DFT results

NaHgPO4 [Cmcm], S-for-O substitution (site 2 of 2), on 1 of 16 sublattice sites / hybrid DFT (HSE06) (remark: doubtful: it includes the strain energy of another functional's geometry) / ΔE_sub: 3.03 eV
rubidium chromium chloride (Rb2CrCl4) [I4/mmm], (100) slab, slab thickness = 7.4 Å / DFT-PBEsol / electron work function: 3.33 eV
TeSe2 [R-3m], 2D sheet, 5L / HSE06+D3 / energy of cleavage: 0.25 J m⁻²
Sr4NbSb3O14 [Cm] / SOGGA11 (remark: doubtful: it includes the strain energy of another functional's geometry) / enthalpy of formation: -1.88 eV atom⁻¹
VNCl4 [P-1], neutral N vacancy, 36-atom supercell, referenced to the pure elements / MACE-MPA-0+D3(BJ) (machine-learned potential) / E_form: -1.15 eV
RbLiZnTeS [C2221] / DFT (r2SCAN) / mean atomic volume: 26.3 Å3/atom
hafnium vanadium carbide (HfV3C4) [R-3m], neutral Hf antisite on the vanadium site (site 2 of 2), 32-atom supercell, referenced to the pure elements / DFT (r2SCAN) / E_form: -0.49 eV
LaCuAg3Si2 [Pm] / DFT-PBEsol / mean atomic volume: 17.7 Å3/atom